First-principles data

Crystal, Case, Theory, Remark, Result
elementary step CH₄* → CH₃* + H* on D0₂₃-type ZrAl₃(110) with Al termination, -, RPBE//rev-vdW-DF2, -, "reaction barrier measured from the adsorbed reactant 1.55 eV; apparent activation barrier, referenced to the gas-phase reactant 1.60 eV"
clean Pd(111), "ordered monolayer of the thiol C10H5F17S (R-SH → RS* + ½ H2, R = 1H,1H,2H,2H-perfluorodecyl), 3.81 molecules/nm², 1 per cell", rev-vdW-DF2, r2SCAN+rVV10's magnetism here may be an artefact, number of gauche dihedrals in the tail chains 0 per cell; average number of bonds to the surface 3 per molecule; average distance from the adsorbate's S to the surface Pd atoms it is bonded to 2.43 Å
clean Ta(110), "reacted Cl2 (split into 2 × Cl (on Ta)), θ = 0.81 nm⁻²", r2SCAN on r2SCAN+rVV10 geometries, other products may be lower, Φ_(surface+adsorbate) 4.66 eV
single Ni adatom on 1L-MoTe₂, non-reacted adsorption configuration, rev-vdW-DF2, the same calculation in r2SCAN+rVV10 missed its lab check; an atom lies within the surface; the program warned about an electronic state, energy required to remove the adatom from the surface to vacuum as a free atom 4.02 eV